Formula  Space group  System  Theory  Remark  Result
scrutinyite (PbO2)  -  Se(Pb), substitution level 1/8  r²SCAN  -  substitution energy 1.91 eV
RuIr3Co3  P63/m  Fe substituting for Ru, 1 in 4  PBEsol+DMFT  -  largest lasting moment of a d shell in the paramagnet 2.019 μB; largest instantaneous moment of a d shell 2.498 μB
Sc4SnGeO4  Cmmm  -  r²SCAN  doubtful: the cell and its end members may not have kept one structure  energy of mixing from Sc2SnO2 and Sc2GeO2 in the I4/mmm structure 2.869 meV/atom
Ca4OCl6  No. 186  S(O), substitution level 1/4  r²SCAN  -  substitution energy 3.20 eV